Calculated properties

compound; system; method; remark; result
InMe3 adsorbed on α-cristobalite SiO2(101) with 4.9 single silanols per nm²; coverage 0.61 per nm², intact; RPA@PBEsol//r²SCAN+rVV10; not checked against measurements; ΔE_ads (negative means binding) -0.69 eV
trisilylamine adsorbed on fluorinated α-Al2O3(0001), with 15.3 bridging F per nm²; coverage 0.73 per nm², intact; HSE06-D3//r²SCAN+rVV10; not checked against measurements; ΔE_ads (negative means binding) -0.58 eV
fluorine atom bound to the bare molybdenum(110) surface; at an adsorbate coverage of 0.89 per square nanometre; vdW-DF2; the same calculation in r2SCAN+rVV10 missed its lab check; "ΔE_ads (negative means binding) -4.98 eV; E_ads (vs. ½ F2) -4.06 eV"
SiMe2(NMe2)2 adsorbed on fluorinated monoclinic HfO2(001), with 7.6 bridging F per nm²; molecular adsorption, coverage 0.95 nm⁻²; ωB97M-V//r²SCAN+rVV10; "not checked against measurements; one of several forms of this termination; the surface is metastable, as it has a lower form"; ΔE_ads (negative means binding) -1.46 eV
Ti(OMe)4 adsorbed on Si(111), with one H on each top Si atom; molecular adsorption, coverage 0.87 nm⁻²; RPBE-D3//r²SCAN+rVV10; "not checked against measurements; counts from the monomer, though the vapour can be largely dimers"; ΔE_ads (negative means binding) -0.49 eV
Ru(acac)2(CO)2 adsorbed on Ru(0001) precovered with 5.0 H per nm²; 1.59 nm² cell, acac: acetylacetonate; optB88-vdW//rev-vdW-DF2; "the same calculation in rev-vdW-DF2 missed its lab check on clean surfaces; the search may have missed a lower arrangement of the layer"; "binding energy to the surface (negative if bound) -2.65 eV; shift in adsorption energy vs. the clean surface (positive if weaker) 0.12 eV"